Simulation summary

Formula; Symmetry; Case; Method; Result
Bi2TeF4; R-3m; (0001) surface; r²SCAN; γ_surf 0.7 J/m²
ScSnS₂; R3̄m; -; r²SCAN+rVV10; "hyperbolic bandwidth 0.53 eV; CIE 1976 a,b chroma 8; L* 60; a* 6; yellowness (b*) -5; smallest principal value of ħω_p 2.11 eV"